First-principles data

[DFT-PBE] PbRuO3 (R3m): magnetization M = 0.31 Bohr magnetons per atom
[RPBE] Hg2Zn2S3Se (#156) (remark: without LO-TO splitting): highest-frequency Γ mode without LO–TO splitting = 308 cm^-1
[r²SCAN+D3(BJ)] Bi3Sb3Se4S2 (#156), pressure: 3 GPa: relative volume change = -6.617 %
[DFT-PBEsol] Hf2WSiC4 (#156): atomic volume = 13.5 Å3/atom